Simulation summary

Formula; Symmetry; Functional; Result
orthorhombic Sn₃Mg₅Sr; Cmcm, orthorhombic; r²SCAN; "average Bader charge of Sr 1.43 e; average Bader charge of Mg 1.48 e; average Bader charge of Sn -2.94 e"
monoclinic Al₄Au₇Y₃; C2/m, monoclinic; r²SCAN; "average Bader charge of Y 1.78 e; average Bader charge of Au -1.66 e; average Bader charge of Al 1.57 e"
C7H3Br2NO; P-1; r2SCAN+rVV10; "average Bader charge of C 0.24 e; average Bader charge of H 0.30 e; average Bader charge of O -1.20 e; average Bader charge of N -1.31 e; average Bader charge of Br -0.04 e"
monoclinic GaCl₄; C2/m, monoclinic; r2SCAN+rVV10; "average Bader charge of Ga 1.64 e; average Bader charge of Cl -0.41 e"
orthorhombic ReYNa₂N₄; I2₁2₁2₁, orthorhombic; r²SCAN; "average Bader charge of Na 0.86 e; average Bader charge of Y 2.03 e; average Bader charge of Re 2.24 e; average Bader charge of N -1.50 e"
Zr3RhS; Cmcm; r²SCAN; "average Bader charge of Zr 1.36 e; average Bader charge of Rh -2.36 e; average Bader charge of S -1.71 e"
monoclinic Ga₂Zr₆C; P2₁/c, monoclinic; r²SCAN; "average Bader charge of Zr 1.05 e; average Bader charge of Ga -2.03 e; average Bader charge of C -2.24 e"
monoclinic Au₂Ag₃Mg₄; C2/m, monoclinic; r²SCAN; "average Bader charge of Mg 1.58 e; average Bader charge of Ag -0.84 e; average Bader charge of Au -1.90 e"
Sr3Pd3In8; C2/m; r²SCAN; "average Bader charge of Sr 1.33 e; average Bader charge of Pd -0.97 e; average Bader charge of In -0.13 e"
orthorhombic RhFe₄Y₂B₄; Fmmm, orthorhombic; r²SCAN; "average Bader charge of Y 1.72 e; average Bader charge of Fe 0.03 e; average Bader charge of Rh -0.88 e; average Bader charge of B -0.67 e"
monoclinic PaPbF₇; P2₁/m, monoclinic; r²SCAN; "average Bader charge of Pb 1.70 e; average Bader charge of Pa 3.30 e; average Bader charge of F -0.71 e"
Rb2PbTe2; P21/c; r2SCAN+rVV10; "average Bader charge of Rb 0.79 e; average Bader charge of Pb 0.55 e; average Bader charge of Te -1.06 e"
monoclinic Cu₂Pd₃Mg₂; C2/m, monoclinic; r²SCAN; "average Bader charge of Mg 1.59 e; average Bader charge of Pd -0.98 e; average Bader charge of Cu -0.13 e"
D03 Fe₃Cr; -; r²SCAN; "average Bader charge of Cr 0.48 e; average Bader charge of Fe -0.16 e"
triclinic NpCrSr₂O₆; P-1, triclinic; r2SCAN+U; "average Bader charge of Sr 1.62 e; average Bader charge of Cr 1.89 e; average Bader charge of Np 2.61 e; average Bader charge of O -1.29 e"
triclinic AuRuP₂O₈; P-1, triclinic; r²SCAN; "average Bader charge of Au 1.04 e; average Bader charge of Ru 2.07 e; average Bader charge of P 3.87 e; average Bader charge of O -1.36 e"